AsBiHf2 (space group P6_3/mmc) was studied in r2SCAN, where its density of states at the Fermi energy including spin-orbit interaction equals 0.22 per eV per atom.